DFT (r2SCAN) gives the cesium rubidium iridium oxide Cs$_{2}$RbIrO$_{6}$ in Fm$\bar{3}$m, no. 225 (metal: Li, role: cathode) a mean voltage with Li down to 1.5 V of 2.26 V, a capacity for Li down to 1.5 V of 377 mAh/g and a change of volume with Li down to 1.5 V of 36 %.
DFT (r2SCAN) predicts that GdCu6O8Cl in Fm-3m has a mean voltage with Li down to 1.5 V of 2.30 V, a capacity for Li down to 1.5 V of 535 mAh/g, a change of volume with Li down to 1.5 V of 52 % and a share of the capacity that fully reducing Cu could supply of 100 %.
DFT (r2SCAN) predicts that LiCaFeF6 in P-31c (metal: Li, role: cathode) has a mean voltage with Li down to 1.5 V of 2.82 V, a capacity for Li down to 1.5 V of 371 mAh/g and a change of volume with Li down to 1.5 V of 4 %.
DFT (r2SCAN) gives CuB2O4 (copper metaborate) in I-42d a mean voltage with Li down to 1.5 V of 2.93 V, a capacity for Li down to 1.5 V of 359 mAh/g, a change of volume with Li down to 1.5 V of 11 % and a share of the capacity that fully reducing Cu could supply of 100 %.